| crystal | symmetry | system | method | nearest-neighbour distance of Cu in the bulk, charge state -1 [Å] | Löwdin atomic charge on Cu in the bulk (q = -1) [e] | Hirshfeld magnetic moment of Cu in the bulk in charge state -1 [μ_B] |
|---|---|---|---|---|---|---|
| carborundum | P6_3mc | Si-site Cu at the Si-core Frank partial dislocation of vacancy character, 4H polytype, b = 1/4[0001], u = ⟨11-20⟩, stacking-fault plane (0001), lowest-energy core model found, linear defect density 1 per 12.3 Å | r2SCAN | 1.99 | 1.12 | 0.62 |